The (11-2) surface of Na3CoO3 [P-1, triclinic] (Na-terminated, with O beneath) was studied in r2SCAN+U, where its E<sub>surf</sub> equals 0.60 J m⁻². the AlCo<sub>2</sub>Ta (111) surface [Fm-3m] (top layer half a plane of Al, then Co) was studied in DFT-r2SCAN, where its E<sub>surf</sub> equals 3.11 J m⁻². the AlCOSc (10-11) surface [R-3m] (top layer half a plane of Sc, then O) was studied in DFT-r2SCAN, where its E<sub>surf</sub> equals 2.11 J m⁻². Within DFT-r2SCAN, the Ba<sub>4</sub>Ir<sub>3</sub>O<sub>12</sub>Ta (01-12) surface [R-3m] (top layer Ba, then O) is found to have an E<sub>surf</sub> of 1.09 J m⁻².